DFT results

compound, symmetry, theory, calculated bandgap energy [eV]
Au1 La2 Li1 O2 S2, #115, HSE06, 2.4